Task: estimate the r²SCAN result for monoclinic Zr₂Se₂S (C2/c).
Answer: reflectance trough wavelength 560 nm and reflectance R(λ_dip) 27 %

Q: What does r²SCAN give for tetragonal intermetallic DyAu₂Al₂ (P4/nmm)?
A: The reflectance trough wavelength is 410 nm and the reflectance R(λ_dip) is 38 %.

Q: What does r²SCAN give for tetragonal intermetallic LaYAu₂ (P4/mmm)?
A: The reflectance trough wavelength is 580 nm and the reflectance R(λ_dip) is 52 %.

Task: estimate the r²SCAN result for hexagonal intermetallic PaCoAl (P-62m).
Answer: reflectance trough wavelength 700 nm and reflectance R(λ_dip) 55 %

Task: estimate the r²SCAN result for rhombohedral palladium aluminum silicide Pd₄Al₃Si (R3).
Answer: reflectance trough wavelength 660 nm and reflectance R(λ_dip) 48 %

Task: estimate the r²SCAN result for cubic intermetallic ZrCoNiSn (F-43m).
Answer: reflectance trough wavelength 500 nm and reflectance R(λ_dip) 42 %

Q: What does r²SCAN give for tetragonal intermetallic Ti₂Pt₉Au (P4/mmm)?
A: The reflectance trough wavelength is 580 nm and the reflectance R(λ_dip) is 62 %.

Q: What does r2SCAN+U give for cubic gadolinium nickel oxide GdNi₇O₁₂ (Im-3)?
A: The reflectance trough wavelength is 560 nm and the reflectance R(λ_dip) is 24 %.

Task: estimate the r²SCAN result for monoclinic intermetallic Mg₅Zr (C2/m).
Answer: reflectance trough wavelength 610 nm and reflectance R(λ_dip) 65 %

Task: estimate the r²SCAN result for CaCoGa6 (P4/mmm).
Answer: reflectance trough wavelength 710 nm and reflectance R(λ_dip) 45 %

Task: estimate the r²SCAN result for trigonal intermetallic SrY₃Al₈ (P3m1).
Answer: reflectance trough wavelength 490 nm and reflectance R(λ_dip) 55 %

Task: estimate the r²SCAN result for hexagonal intermetallic MnRhZn₆ (P-6m2).
Answer: reflectance trough wavelength 510 nm and reflectance R(λ_dip) 43 %

Task: estimate the r²SCAN result for YPd6Cu (P4/mmm).
Answer: reflectance trough wavelength 530 nm and reflectance R(λ_dip) 47 %

Task: estimate the r²SCAN result for tetragonal intermetallic IrPdAl₂ (P4/mmm).
Answer: reflectance trough wavelength 420 nm and reflectance R(λ_dip) 32 %

Task: estimate the r2SCAN+rVV10 result for rhombohedral zirconium tantalum selenide Zr₃TaSe₈ (R-3m).
Answer: reflectance trough wavelength 400 nm and reflectance R(λ_dip) 19 %

Task: estimate the r²SCAN result for Cr3NiSb4 (P-3m1).
Answer: reflectance trough wavelength 450 nm and reflectance R(λ_dip) 45 %